Calculated properties

initially bare monoclinic HfO2(-111), after adding 10.7 HF per nm², one impact of a neutral 25 eV Ar atom, normal incidence, impact line 1.26 Å from a H atom 0.3 Å below the top and 1.79 Å from a F atom 0.2 Å below the top, slab at 0 K by r2SCAN meta-GGA (remark: not checked against measurements; a longer run might end differently; one trajectory, not a mean) -> lasting energy change (of the relaxed slab and whatever left it, at rest, over the untouched slab and the free projectile) 3.51 eV
beta-Ga2O3 [C2/m], C on O's site next to S on O's site, charge +1, spin 1/2, on the O site with 3 Ga at a mean 1.91 Å and the O site with 3 Ga at a mean 1.91 Å, about C1 symmetry, nucleus: C with 1 S at 1.75 Å and 2 Ga at 1.94 to 2.02 Å, part of the defect and with the most spin by PBEsol on HSE06 geometries (remark: this charge is never the stable one) -> isotropic ¹³C hyperfine coupling a 62.3 MHz, axial ¹³C hyperfine coupling b (A∥ = a + 2b) 52.7 MHz, net spin on the atom (in its Voronoi cell) 0.575 electrons
TS3 for Si-O bond rupture by H2O with H3PO4 assistance in Si(OSiH3)2Cl-OSiH3, a cluster representing SiO2, in water, 3 further explicit waters, etchant at 1 mol/L, associative path; at this point: Si-O breaks by ωB97M-V/SMD//B3LYP-D4 -> Si-O Wiberg bond order (bond to the leaving group) 0.19, intrinsic atomic orbital charge on the central Si 1.76 e, intrinsic atomic orbital charge on the leaving O -0.87 e
tungsten-doped rutile GeO2 (P42/mnm), 6.25% Ge-site substitution, 2.2×10²¹ cm⁻³, neutral-dopant supercell, cell held at the pristine r2SCAN lattice, point symmetry mmm at the site, spin-orbit coupling omitted by TASK on r2SCAN geometries (remark: not checked against measurements; another form is close in energy, and other methods may prefer it; one dopant per cell can't show mixed charge states) -> number of free carriers per dopant in the host's bands 0.00
amorphous In-Ga-O with In:Ga = 1:1, Ga atom (bonded to 5 O at 1.86 to 2.05 Å), quenched sample no. 5, free of defects by r2SCAN meta-GGA (remark: such values missed their lab check; a learned potential made the glass) -> quadrupole coupling C_Q of ⁷¹Ga -14.3 MHz, field-gradient asymmetry η 0.57
NH2/NH-terminated β-Si3N4(0001) (6.0 NH2/nm², 6.0 NH/nm²), etch step (*N)2(*NH)SiF + HF(g) → (*N)2SiF2···*NH2 (HF adding across the Si-N back bond (to *NH); biaxially strained by +4%), cell area 1.62 nm² by HSE06-D3(BJ)//r2SCAN+rVV10 with a CCSD(T) cluster correction (remark: r2SCAN+rVV10 missed its lab check on barriers; a higher saddle may lie on the way) -> activation barrier (from the adsorbed state) 1.49 eV
amorphous In-Zn-O with In:Zn = 1:2, Zn atom (neighbours O at 1.88, 1.98 and 2.08 Å; H at 1.60 Å; nearest metal Zn at 2.58 Å; 1.6 Å from the defect) at interstitial H (charge -1; as H on metal; nearest metals Zn at 1.6 Å, Zn at 1.7 Å, Zn at 3.2 Å, Zn at 3.2 Å and Zn at 3.2 Å) by r2SCAN meta-GGA (remark: such values missed their lab check; a learned potential made the glass; usually not the lowest form at this charge; the sign means little, as η is near 1) -> quadrupole coupling C_Q of ⁶⁷Zn 26.2 MHz, field-gradient asymmetry η 0.96
transition state in the aqueous oxidation of the Si-Si bond of Si(OH)3-SiH2BH3⁻ (a cluster model of boron-doped silicon) by H2O2, 3 further explicit waters, etchant at 1 mol/L, one-step oxidation; at this point: 2 Si-O bonds form, Si-Si breaks, O-O breaks and 3 H transfers by B3LYP-D4/C-PCM -> Si-Si distance (bond to the leaving group) 2.432 Å, magnitude of the imaginary frequency 449 cm-1, Si-O distance (forming bond) 1.799 Å, angle between the forming bond and the bond to the leaving group 79 degrees